PBEsol predicts that CoAlF5 (Immm) has a volume per atom of 11.5 Å³ per atom.
MACE-MPA-0 (machine-learned potential) predicts that Hf2ScN2 (Immm) has a heat of formation of -1.52 eV per atom.
PET-OMat-S (machine-learned potential) gives IrScMgSi (F-43m) a heat of formation of -0.57 eV per atom.
PET-OMat-S (machine-learned potential) predicts that AlW2C (P6_3/mmc) has a softest optical mode frequency at q = 0 (negative if unstable) of 48.25 1/cm.